When a vacuum-separated Hf$_{0.5}$Zr$_{0.5}$O$_2$ (011) slab containing 8 cation layers and constructed from the monoclinic structure (space group P21/c) (Hf and Zr ordered on alternate planes, 3 peroxide-forming O added to each side of the 38 Å² slab cell) is calculated with r²SCAN+rVV10 (remark: not checked against measurements), the mean bond length of peroxide O bound to 3 cations (at the face with the higher vacuum level) is 2.26 Å and the mean Bader charge of peroxide O bound to 3 cations (at the face with the higher vacuum level) is -0.77 e.